1. Ga2AlAs3 in C222: PBE0@PBE calculated band gap 1.95 eV
2. KCuH3 in I4/mcm: DFT-r2SCAN (remark: doubtful: the cells may differ in a second way, such as a distortion that only some of them made, so their differences needn't come from the stated change; without LO-TO splitting) highest zone-center phonon frequency 1587 cm⁻¹